At the DFT-r2SCAN level, ordered MoS0.75Te1.25 (space group Pm, no. 6) shows a near-Fermi-level density of states (DOS, window half-width ≈ 0.4 eV) of 0.297 states/eV per atom. At the vdW-DF-C09 level, Ti6AlSiC4 (space group P-6m2, no. 187) (biaxial ε_∥ = -2.25%, (0001) plane) shows a near-Fermi-level density of states (DOS, window half-width ≈ 0.4 eV) of 0.320 states/eV per atom. According to DFT-r2SCAN, CrRuCuGa (space group P4mm, no. 99) (under 12 GPa pressure) has a near-Fermi-level density of states (DOS, window half-width ≈ 0.4 eV) of 0.581 states/eV per atom and a largest atomic spin magnetic moment of 3.452 Bohr magnetons. At the DFT-PBEsol level, Mn3TlTe3 (space group P63/m) shows a near-Fermi-level density of states (DOS, window half-width ≈ 0.4 eV) of 0.669 states/eV per atom, a spin polarisation of the electronic states near the Fermi level of 55.77 % and a largest atomic spin magnetic moment of 1.099 Bohr magnetons. According to r2SCAN+D3(BJ), W2TiMoSe8 (space group Pmm2, no. 25) (under 1.5 GPa pressure) has a near-Fermi-level density of states (DOS, window half-width ≈ 0.4 eV) of 0.244 states/eV per atom. According to PBE+D4, InAgO (space group Cmme, no. 67) (under 15 GPa pressure) has a near-Fermi-level density of states (DOS, window half-width ≈ 0.4 eV) of 0.172 states/eV per atom. At the PBE+D3(BJ) level, Zr2Pt3Se10 (space group P-3m1, no. 164) shows a near-Fermi-level density of states (DOS, window half-width ≈ 0.4 eV) of 0.199 states/eV per atom. At the DFT-PBEsol level, VTaC2 (space group P-6, no. 174) (under 5 GPa pressure) (remark: doubtful: the average over energy may be far from the value at the Fermi level itself, and can even change the other way) shows a near-Fermi-level density of states (DOS, window half-width ≈ 0.4 eV) of 0.473 states/eV per atom. According to DFT-PBEsol, Ga6N5P (space group P3m1, no. 156) (biaxial ε_∥ = +2%, (0001) plane) has a near-Fermi-level density of states (DOS, window half-width ≈ 0.4 eV) of 0.041 states/eV per atom, an elastic strain energy of 10.10 meV per atom and an avg. in-plane stress (+ = tension) of 6.263 GPa. According to DFT-PBE, Ti4Co7Ge6 (space group Im-3m, no. 229) (under 8 GPa pressure) (remark: doubtful) has a near-Fermi-level density of states (DOS, window half-width ≈ 0.4 eV) of 0.571 states/eV per atom. At the DFT-PBEsol level, delta-MoN (space group P63mc) (-4.5% uniaxial strain along [0001], other dimensions held) (remark: doubtful: the average over energy may be far from the value at the Fermi level itself, and can even change the other way) shows a near-Fermi-level density of states (DOS, window half-width ≈ 0.4 eV) of 0.362 states/eV per atom. According to vdW-DF, VAsCl (space group Amm2) (-4.5% biaxial strain in the (100) plane) has a near-Fermi-level density of states (DOS, window half-width ≈ 0.4 eV) of 0.568 states/eV per atom and a spin polarisation of the electronic states near the Fermi level of 5.10 %. At the DFT (LDA) level, CoWP (space group Pnma, no. 62) (under 12 GPa pressure) shows a near-Fermi-level density of states (DOS, window half-width ≈ 0.4 eV) of 0.585 states/eV per atom. According to DFT (LDA), CoNi3Si8 (space group Cmmm, no. 65) ([010] axis strained uniaxially by +4.5%) has a near-Fermi-level density of states (DOS, window half-width ≈ 0.4 eV) of 0.222 states/eV per atom. At the vdW-DF-cx level, La4Pb3 (space group I-43d, no. 220) shows a near-Fermi-level density of states (DOS, window half-width ≈ 0.4 eV) of 0.695 states/eV per atom. At the WC level, SnSi2 (space group P3m1, no. 156) (lattice fixed to that of GeSi2) shows a near-Fermi-level density of states (DOS, window half-width ≈ 0.4 eV) of 0.112 states/eV per atom.